Simulation summary

When the GaN/amorphous SiₓHf₁₋ₓO₂ (x = 0.6) interface is calculated with r²SCAN with hybrid band edges (remark: a learned potential made the glass), the hole barrier is 1.624 eV.
We ran r²SCAN+rVV10 with HSE06 band edges on an Ag₂O(110) [Pn3̄m]/Cu₃VSe₄(110) [P4̄3m] stack and found that its valence offset (film less substrate) is 0.31 eV and its conduction offset (film less substrate) is -0.36 eV.
We ran r²SCAN with HSE06 band edges on Pt₃Ga deposited on InAlAs₂(001) (remark: this method failed its lab check) and found that its electron barrier is 0.75 eV and its hole barrier is 0.61 eV.
When interstitial O at the NiSi₀.₅Ge₀.₅(010)/Si₀.₅Ge₀.₅(001) interface (1.62×10¹⁴ per cm²) is calculated with r2SCAN (remark: another sort of site lies lower; the Fermi level reaches a band edge; an idealized interface; this method failed its lab check), the shift of the electron barrier (doped less clean) is 0.03 eV.
We ran r2SCAN on PtSi deposited on Si(111), with O segregation and found that its interface energy is -0.22 J/m².
When In₄Sn₃O₁₂(001) [P1̄] contacted by Ta(111) [Im3̄m] is calculated with r²SCAN+rVV10 with HSE06 band edges (remark: this method failed a lab check: a barrier's change between two metals on one substrate), the electron barrier is -0.39 eV and the hole barrier is 3.17 eV.
We ran r²SCAN+rVV10 on Fm-3m Rh(110) on R-3m Ba3V2O8(01-12) (remark: this method failed a lab check: work of separation) and found that its work of separation is 0.98 J/m².
We ran r2SCAN on Ti3Ir on Si(111) and found that its interface energy is -0.11 J/m².
When an In(101)/C40-structured TaSi₂(112̄1) stack is calculated with r²SCAN+rVV10, the work of separation is 1.79 J/m², the work of adhesion (at most twice the metal's surface energy) is 1.03 J/m², the contact angle is 0 degrees and the spacing is 2.17 Å.
When MgAg(110) [Pm3̄m] on GaP(110) [F4̄3m] is calculated with r²SCAN+rVV10, the shortest distance across is 2.57 Å and the interface dipole is -0.61 eV.
When NdTe(100) [Fm3̄m] on Sc₂O₃(100) [Ia3̄] is calculated with r²SCAN+rVV10, the shortest distance across is 2.22 Å and the interface dipole is 0.07 eV.
When P-4m2 AlGaAs2(112) [zincblende (110)] on Cmce KO(110) is calculated with r²SCAN+rVV10 with HSE06 band edges, the valence offset (film less substrate) is 0.03 eV and the conduction offset (film less substrate) is -2.46 eV.